Compound; Symmetry; Case; Method; Remark; Result; experiment
TaAsTe; Immm; (001) surface, 12.9 Å film; r²SCAN; -; "average nearest-neighbour interatomic distance 2.763 Å; extent of the slab's atomic coordinates along the surface normal 11.88 Å; minimum interatomic distance 2.640 Å"; -
SiC; Amm2; (010) surface, 9.4 Å film; r2SCAN+rVV10; -; calculated Eg 0.00 eV; bulk SiC (phase not stated): band gap = 3.3 eV
Sc3AsTe; P21/m; (010) surface, 3.9 Å film; DFT-LDA; -; density of electronic states g(E) within roughly 0.2 eV on either side of the Fermi level 1.128 states/eV per atom; -
tetragonal Sc-Ru-Ag compound Sc₃RuAg₂; No. 123; -; GGA-PBEsol; -; "density of electronic states g(E) within roughly 0.2 eV on either side of the Fermi level 0.738 states/eV per atom; arithmetic mean of the Voigt and Reuss shear moduli 44.81 GPa; Hill Young's modulus EH 118.0 GPa; elastic constant C11 181.8 GPa; elastic constant C12 70.26 GPa; elastic constant C13 83.54 GPa"; -
tetragonal Mg-Sc-Zr compound Mg₂Sc₂Zr; No. 139; (001)-oriented surface, film thickness 11.0 Å; r²SCAN; -; surface energy γ 0.80 J m-2; -
rhombohedral KScSeTe; No. 160; neutral Te vacancy, supercell of 28 atoms; rSCAN; doubtful: the moment doesn't fit the electron count, so bands are partly filled on this k-mesh; "total spin magnetic moment of the cell 1.716 Bohr magnetons; largest atomic spin magnetic moment 0.178 Bohr magnetons"; -
tetragonal Mn-Pt-Al compound MnPt₂Al; No. 123; (110)-oriented surface, film thickness 12.1 Å; GGA-PBEsol; not the ground state; "average nearest-neighbour interatomic distance 2.599 Å; extent of the slab's atomic coordinates along the surface normal 10.58 Å; minimum interatomic distance 2.468 Å"; -
orthorhombic Na₃Sr₂CaSb₂Bi; No. 38; (010)-oriented surface, film thickness 7.0 Å; vdW-DF2; doubtful: it includes the strain energy of another functional's geometry; surface energy γ 0.62 J m-2; -
rhombohedral Y-Rh-Ga-Al compound YRh₄Ga₂Al; No. 166; (10-10)-oriented surface, film thickness 3.7 Å; r²SCAN; -; "average nearest-neighbour interatomic distance 2.492 Å; extent of the slab's atomic coordinates along the surface normal 3.940 Å; minimum interatomic distance 2.370 Å"; -
monoclinic In₂Si₂O₇; No. 12; Te-for-In substitution, 1 out of 10; HSE; doubtful: a missing or small moment may come from starting with too little spin, or none; "calculated largest gap near EF 2.998 eV; calculated HOMO-LUMO gap 0.000 eV"; -
PbHg4Se5; Imm2; (100) surface, 6.6 Å film; HISS; -; calculated Eg^dir 1.700 eV; -
rhombohedral La₈Bi₄SbTe₃; No. 166; neutral Bi vacancy (site 2 of 2), 32-atom supercell, referenced to the pure elements; r²SCAN; -; E_form 3.75 eV; -
tetragonal Hf-Zr-Cu compound Hf₄ZrCu; No. 123; -; MACE-MPA-0 (machine-learned potential); without LO-TO splitting; maximum zone-center phonon frequency (no LO-TO splitting) 126 1/cm; -
rock-salt ZnO; No. 225; Fe-for-Zn substitution, 1 out of 16; r2SCAN+rVV10; doubtful: the moment doesn't fit the electron count, so bands are partly filled on this k-mesh; "total spin magnetic moment of the cell 4.406 Bohr magnetons; largest atomic spin magnetic moment 3.735 Bohr magnetons"; -
hexagonal BeO (beryllium oxide); No. 176; -; SCAN; -; calculated Eg^dir 7.078 eV; BeO (bromellite, P63mc): band gap = 10.2 eV
Mo3Co5; Cmmm; -; DFT-LDA; doubtful: it includes the strain energy of another functional's geometry; E_f 0.08 eV/atom; -
monoclinic PtGaS (platinum gallium sulfide); No. 4; (100)-oriented surface, film thickness 11.0 Å; rev-vdW-DF2; -; ionization potential 5.28 eV; -
triclinic Zn₂Cd₃HgS₄Se₂; No. 1; -; Stillinger-Weber (force field); -; "vt (polycrystal) 2.503 km s⁻¹; Debye temperature (elastic) 287.5 K"; -
tetragonal Mg-Zn-Al compound Mg₂Zn₂Al; No. 127; (100)-oriented surface, film thickness 9.9 Å; N12; -; density of electronic states g(E) within roughly 0.2 eV on either side of the Fermi level 0.425 states/eV per atom; -
orthorhombic Ag₂CdSiS₄; No. 31; vanadium-for-Cd substitution, 1 out of 4; GGA-PBEsol; -; energy of substitution 0.92 eV; -
orthorhombic IrRh₂CoO₈ (iridium rhodium cobalt oxide); No. 65; neutral N interstitial defect, supercell of 24 atoms; GGA-PBEsol; -; largest atomic shift in the host crystal 0.842 Å; -
tetragonal KAuTe₂ (potassium gold telluride); No. 127; (100)-oriented surface, film thickness 12.1 Å; revTPSS; -; calculated Eg 0.96 eV; -
Y3Au4Ga2; C2/m; (110) surface, 8.2 Å film; r2SCAN+SOC; -; density of electronic states g(E) within roughly 0.2 eV on either side of the Fermi level 0.582 states/eV per atom; -
monoclinic NaLiO₂ (sodium lithium oxide); No. 8; -; r²SCAN; -; "volumetric mass density 2.544 g/cc; average nearest-neighbour interatomic distance 1.845 Å; average distance between Li and its 5 nearest neighbours 2.013 Å; average distance between Na and its 5 nearest neighbours 2.355 Å"; -
tetragonal YOs₂Si₂ (yttrium osmium silicide); No. 139; (100)-oriented surface, film thickness 4.1 Å; HSE; doubtful: it includes the strain energy of another functional's geometry; surface energy γ 2.65 J m-2; -
Au5Ag6Zn; Immm; (001) surface, 18.1 Å film; GGA-PBEsol; -; surface energy γ 1.15 J m-2; -
rhombohedral Co-Ni-Cu compound Co₄NiCu₂; No. 166; -; PET-OMat-S (machine-learned potential); -; lowest zone-center optical phonon frequency (negative if imaginary) 57.92 1/cm; -
MoSi2-type Au₂Al; -; (100)-oriented surface, film thickness 8.3 Å; HISS; doubtful: it includes the strain energy of another functional's geometry; surface energy γ 1.32 J m-2; -
monoclinic Ti₂Pt₂S₃Se₅; No. 6; -; r2SCAN+D3(BJ); -; E_f -0.91 eV/atom; -
monoclinic Ni-Au-Sn compound NiAu₂Sn₄; No. 12; (001)-oriented surface, film thickness 17.3 Å; GGA-PBEsol; -; calculated Eg 0.00 eV; -
In₅P₂Sb₃; -; thin (010)-oriented layer, thickness ≈ 9 Å, indices referred to the ordered cell; BEEF-vdW; -; WF 4.67 eV; -
tetragonal YB₄ (yttrium boride); No. 127; (101)-oriented surface, film thickness 5.2 Å; HSE; -; calculated Eg 0.00 eV; bulk YB4 (tetragonal, P4/mbm): band gap = 0 eV (a metal, no gap)